With r2SCAN, we obtain for a Ga atom (bonded to 4 O; 3.84 Å from the defect) at interstitial H (charge +1; as a hydroxyl; nearest metals Ga at 2.3 Å, Ga at 2.4 Å, In at 2.5 Å, Ga at 3.0 Å and In at 3.0 Å) in amorphous InGaO_x (In/Ga = 1/2) (remark: such values missed their lab check; a learned potential made the glass) a gallium-71 quadrupolar coupling C_Q of 14.3 MHz and a η$_{Q}$ of 0.89. Calculations on a Ga atom (bonded to 4 O; 3.61 Å from the defect) at interstitial H (charge +1; as a hydroxyl; nearest metals Ga at 2.4 Å, Zn at 2.6 Å, Ga at 2.6 Å, Zn at 3.1 Å and Ga at 3.1 Å) in amorphous Ga-Zn oxide (Ga:Zn = 5:1) with LAK on r2SCAN geometries (remark: such values missed their lab check; a learned potential made the glass; includes a lasting rearrangement of the glass) yield a gallium-71 quadrupolar coupling C_Q of 12.9 MHz.